trigonal Ga3AsSb2(11-20) (space group P3m1, trigonal), 8.5 Å slab by DFT (PBEsol) -> mean distance to the nearest neighbour 2.540 Å, distance between the film's outermost nuclei 7.157 Å, shortest distance between two atoms 2.428 Å
monoclinic WMoGe2Si2(110) (space group C2/m, monoclinic), 9.1 Å slab by DFT (PBE) -> mean distance to the nearest neighbour 2.593 Å, distance between the film's outermost nuclei 8.131 Å, shortest distance between two atoms 2.535 Å
sinoite (disilicon dinitride oxide), (110) slab, 9.4 Å slab by DFT (PBEsol) -> mean distance to the nearest neighbour 1.654 Å, distance between the film's outermost nuclei 7.815 Å, shortest distance between two atoms 1.606 Å
orthorhombic Nb3CN2(010) (space group Amm2, orthorhombic), 18.3 Å slab by r2SCAN meta-GGA -> mean distance to the nearest neighbour 2.069 Å, distance between the film's outermost nuclei 17.41 Å, shortest distance between two atoms 1.975 Å
orthorhombic TiVGe4(110) (space group F222, orthorhombic), 8.5 Å slab by DFT (PBEsol) -> mean distance to the nearest neighbour 2.522 Å, distance between the film's outermost nuclei 7.644 Å, shortest distance between two atoms 2.482 Å
Co3PdGe4 (space group C2/m), (100) surface, 11.6 Å film by DFT (PBE) -> mean distance to the nearest neighbour 2.400 Å, distance between the film's outermost nuclei 10.36 Å, shortest distance between two atoms 2.279 Å
trigonal GaAlN2(11-20) (space group P3m1, trigonal), 9.5 Å slab by DFT (PBE) -> mean distance to the nearest neighbour 1.877 Å, distance between the film's outermost nuclei 8.061 Å, shortest distance between two atoms 1.804 Å
Ga4AlN5 (space group I-4), (100) surface, 10.6 Å film by DFT (PBEsol) -> mean distance to the nearest neighbour 1.885 Å, distance between the film's outermost nuclei 10.06 Å, shortest distance between two atoms 1.803 Å
η-AuSn4 (space group Ccce), (001) surface, 10.0 Å film by DFT (PBE) -> mean distance to the nearest neighbour 2.824 Å, distance between the film's outermost nuclei 8.921 Å, shortest distance between two atoms 2.766 Å
monoclinic CdZnCl4 (space group C2/m, monoclinic), two-dimensional crystal, layer count 3 by PBE+D3(BJ) -> mean distance to the nearest neighbour 2.508 Å, height between the outermost atoms 14.58 Å, mean spacing of the layers 5.854 Å
trigonal TaSi3C4(11-20) (space group P3m1, trigonal), 4.7 Å slab by DFT (PBEsol) -> mean distance to the nearest neighbour 1.849 Å, distance between the film's outermost nuclei 3.334 Å, shortest distance between two atoms 1.772 Å
TiAu2 (space group I4/mmm), (001) surface, 16.9 Å film by DFT (PBEsol) -> mean distance to the nearest neighbour 2.779 Å, distance between the film's outermost nuclei 15.47 Å, shortest distance between two atoms 2.761 Å
1T-RhTe2 (space group P-3m1), (10-10) surface, 13.5 Å film by DFT (PBEsol) -> mean distance to the nearest neighbour 2.585 Å, distance between the film's outermost nuclei 11.88 Å, shortest distance between two atoms 2.540 Å
orthorhombic FeTeS(100) (space group Pmn21, orthorhombic), 3.6 Å slab by DFT (PBEsol) (remark: doubtful) -> mean distance to the nearest neighbour 2.219 Å, distance between the film's outermost nuclei 2.544 Å, shortest distance between two atoms 2.111 Å
AlB3N2P2 (space group Cm), (010) surface, 7.6 Å film by r2SCAN meta-GGA -> mean distance to the nearest neighbour 1.673 Å, distance between the film's outermost nuclei 6.742 Å, shortest distance between two atoms 1.433 Å
rutile vanadium(IV) oxide(100), 11.3 Å slab by DFT (PBEsol) -> mean distance to the nearest neighbour 1.842 Å, distance between the film's outermost nuclei 11.03 Å, shortest distance between two atoms 1.742 Å
CuPt-type InGaAs2(11-20), 6.2 Å slab by r2SCAN meta-GGA -> mean distance to the nearest neighbour 2.489 Å, distance between the film's outermost nuclei 4.811 Å, shortest distance between two atoms 2.424 Å
orthorhombic Ga3NAs2(100) (space group Imm2, orthorhombic), 3.8 Å slab by DFT (PBE) -> mean distance to the nearest neighbour 2.067 Å, distance between the film's outermost nuclei 2.928 Å, shortest distance between two atoms 1.874 Å
rhombohedral Mg5S4Se(11-20) (space group R3m, rhombohedral), 6.0 Å slab by DFT (PBEsol) -> mean distance to the nearest neighbour 2.400 Å, distance between the film's outermost nuclei 4.535 Å, shortest distance between two atoms 2.362 Å
C11b moly disilicide(001), 7.8 Å slab by DFT-LDA -> mean distance to the nearest neighbour 2.508 Å, distance between the film's outermost nuclei 6.229 Å, shortest distance between two atoms 2.491 Å
orthorhombic InAlN2(010) (space group Pmc21, orthorhombic), 11.6 Å slab by DFT (PBE) -> mean distance to the nearest neighbour 1.954 Å, distance between the film's outermost nuclei 9.415 Å, shortest distance between two atoms 1.894 Å
β-Sn (space group I41/amd), (100) surface, 8.7 Å film by DFT-LDA -> mean distance to the nearest neighbour 2.977 Å, distance between the film's outermost nuclei 5.807 Å, shortest distance between two atoms 2.962 Å
monoclinic zirconium(IV) sulfide(001) (space group P21/c, monoclinic), 15.6 Å slab by DFT (PBEsol) -> mean distance to the nearest neighbour 2.488 Å, distance between the film's outermost nuclei 14.80 Å, shortest distance between two atoms 2.351 Å
Mo2CoS4 (space group C2/m), (100) surface, 11.3 Å film by DFT (PBE) -> mean distance to the nearest neighbour 2.280 Å, distance between the film's outermost nuclei 10.29 Å, shortest distance between two atoms 2.202 Å